1. V_O with 2 added H near the a-Al2O3/a-InGaZn4O7 interface, 6.4 Å from interface 1 on the amorphous InGaZn4O7 side: DFT (r2SCAN) (remark: one site in one model; the passivant doesn't stay bonded at the defect; a nearby site is lower; a lower state of another sort isn't counted; includes a wider rearrangement of the stack; not checked against measurements) binding energy (positive if bound) relative to 2 separate atoms of interstitial H 6.9 Å into the amorphous InGaZn4O7 (Fermi level at the CBM of amorphous InGaZn4O7) -0.25 eV